DFT results

[HSE] 4H-Ge in P63/mmc, (10-10) surface, 13.9 Å film, hydrogen-capped: E_vac − E_CBM = 3.34 eV
[PBE+D3] rutile-type SiO2, (110) surface plane, 5.9 Å slab: E_vac − E_CBM = 3.75 eV [measured: SiO2 (phase not stated): electron affinity 0.9 eV]
[GGA-PBEsol] SnPtSe3S, isolated sheet (remark: doubtful): E_vac − E_CBM = 4.63 eV
[GGA-PBE] w-BN in P63mc, No. 186, (11-20) surface plane, 8.9 Å slab: E_vac − E_CBM = 2.80 eV [measured: BN (cubic, F-43m): electron affinity -0.3 eV]
[GGA-PBEsol] Y2CSe, (11-20)-oriented slab, approximately 7 Å thick, indexed in the ordered unit cell, with Te on the outermost Se sites: E_vac − E_CBM = 3.00 eV
[GGA-PBE] tetragonal ordered Sc0.8Al0.2N in I4/mmm, No. 139, (110) surface plane, 6.7 Å slab: E_vac − E_CBM = 3.04 eV
[HSE] InBNP in R3m, (11-20) surface, 10.2 Å film: E_vac − E_CBM = 4.17 eV
[PBE+D3] rhombohedral ordered CdSe0.5Te0.5 in R3m, No. 160, (11-20) surface plane, 4.5 Å slab: E_vac − E_CBM = 3.49 eV
[HSE06@PBE] PbBr2 in R-3m, sheet, 2 layers: E_vac − E_CBM = 4.02 eV
[r²SCAN+D3(BJ)] monoclinic Hf2ZrS4Se2 in C2/m, No. 12, isolated sheet, 2 monolayers: E_vac − E_CBM = 5.12 eV
[rSCAN] wurtzite BeSe in P63mc, No. 186, (11-20) surface plane, 3.7 Å slab: E_vac − E_CBM = 2.55 eV
[GGA-PBE] CuPt-ordered GaP0.5As0.5 in R3m, No. 160, (11-20) surface plane, 6.0 Å slab: E_vac − E_CBM = 4.78 eV
[PBEsol+D3(BJ)] orthorhombic Cs2O in Pnnm, No. 58, (001) surface plane, 10.5 Å slab: E_vac − E_CBM = 1.32 eV [measured: Cs2O (phase not stated): electron affinity 0.6 eV (approximate, layer in S-1 photocathode)]
[LAK] gamma-P3N5 in Imm2, No. 44, (100) surface plane, 5.2 Å slab: E_vac − E_CBM = 4.72 eV
[WC] Bi2Te3, isolated sheet: E_vac − E_CBM = 4.55 eV
[GGA-PBEsol] rhombohedral PbCdSeTe in R3m, No. 160, (11-20) surface plane, 4.3 Å slab: E_vac − E_CBM = 3.62 eV